LiInOTe (No. 25) / LDA / density of electronic states g(E) within roughly 0.2 eV on either side of the Fermi level 0.233 states/eV per atom / average electron speed at the Fermi level 4.661 10⁵ m/s / G_VRH 13.14 GPa / Hill Young's modulus EH 35.54 GPa / Poisson's ratio νH in the Hill approximation 0.352 / polycrystalline longitudinal sound velocity 3.240 km/s
La₃Rh₂ (No. 148) / r2SCAN / E_f -0.7 eV per atom
AgBiCrMoO₈ (No. 82), -2% isotropic strain within the (110) plane / PBE / lattice parameter c 11.59 Å / mass density 6.153 g cm⁻³ / average nearest-neighbor distance 1.837 Å / shortest Ag–neighbor distance in the first coordination shell 2.485 Å / distance from silver to the furthest atom in its first coordination sphere 2.620 Å / strain perpendicular to the (110) plane 3.043 %
WVP2I2 (P-6m2) / r2SCAN+rVV10 / density of electronic states g(E) within roughly 0.2 eV on either side of the Fermi level 0.996 states/eV per atom
CrTeO6 (P4mm), at 5 GPa / PBEsol / volumetric strain -3.098 %
InScO₃ (No. 155) / PBEsol / lowest optical-branch frequency at the BZ center (negative for an imaginary mode) 154.3 1/cm
HgSO₄ (mercury(II) sulfate) (No. 216) / SevenNet-l3i5 (machine-learned potential) / lowest optical-branch frequency at the BZ center (negative for an imaginary mode) -142.1 1/cm
CsPbF₂I (No. 47) / PBE (remark: doubtful) / mh* (harmonic average over directions) 2.068 mₑ